First-principles data

When ZnPdP2O7 in #74 is calculated with r²SCAN, the hole effective mass along a is 0.29 m_e, the effective hole mass along the crystallographic c axis is 11 m_e and the m_h* along b is 36 m_e.
When MgCd3Cl8 in R-3m is calculated with r2SCAN+rVV10, the ab-plane hole mass is 3.7 m_e and the effective hole mass along the crystallographic c axis is 1.9 m_e.
We ran r2SCAN+U on Ra2FeWO6 in #139 and found that its ab-plane hole mass is 3.4 m_e.
We ran r2SCAN+rVV10 on RbI2Br in #8 and found that its effective mass of holes at 22° to the c-axis is 0.88 m_e, its hole effective mass at 3° from [10−1] is 1.6 m_e and its m_h* along b is 4.7 m_e.
We ran r2SCAN+rVV10 on C6H4Ag2N8 in #33 and found that its hole effective mass along a is 4.1 m_e and its m_h* along b is 7.3 m_e.
When USe2I2 in #2 is calculated with r2SCAN+rVV10, the hole effective mass at 13° from [1−1−1] is 24 m_e and the hole effective mass at 16° from [1−11] is 27 m_e.
When BaCaSi in #129 is calculated with r²SCAN, the ab-plane hole mass is 0.80 m_e and the effective hole mass along the crystallographic c axis is 2.2 m_e.
When PtSi3P2 in P1 is calculated with r²SCAN, the hole mass 43° off the bc-plane normal is 0.19 m_e, the m_h* (4° from b) is 0.56 m_e and the effective mass of holes at 43° to the c-axis is 0.69 m_e.
When SrNi2S3 in #92 is calculated with r²SCAN, the ab-plane hole mass is 1.8 m_e and the effective hole mass along the crystallographic c axis is 1.9 m_e.
We ran r²SCAN on MgIrTlH6 in #149 and found that its ab-plane hole mass is 1.6 m_e and its effective hole mass along the crystallographic c axis is 0.28 m_e.
When RbLiHfS3 in #63 is calculated with r²SCAN, the hole effective mass along a is 0.28 m_e, the effective hole mass along the crystallographic c axis is 0.78 m_e and the m_h* along b is 8.1 m_e.
When RbNaWS4 in #11 is calculated with r2SCAN+rVV10, the m_h* along b is 0.65 m_e, the hole mass 5° off the bc-plane normal is 4.1 m_e and the effective mass of holes at 5° to the c-axis is 14 m_e.